Compound  Space group  Theory  ΔH_f [eV atom⁻¹]  experiment
CaHo2Te3  P-3m1  r2SCAN  -1.63  -
V2Mo3H  I-4m2  r2SCAN  -0.12  -
Cd3Se4  P-421m  r2SCAN+rVV10  -0.56  -
hexagonal CdS  -  r2SCAN+rVV10  -0.79  formation enthalpy = -34.5 kcal/mol, or -0.748 eV/atom (α, wurtzite, 298 K)
ScSbO3  Pnma  r2SCAN  -2.48  -
chalcopyrite BeCN2  I-42d  HSE06  -0.44  -
Li3CuS8  Pc  r2SCAN  -0.53  -
Pd7AuGe  Imm2  PBEsol  -0.20  -
Mg2Ga  Pnma  r2SCAN  -0.14  Mg2Ga (P-62c): formation enthalpy = -35.1 kJ/mol (referred to solid Mg and solid Ga)
AgHg3Cl3  P4/mmm  HSEsol  -0.43  -
MgGe  Cmcm  r2SCAN  -0.02  -
Pt3As2Se9  P31m  r2SCAN+D4  -0.32  -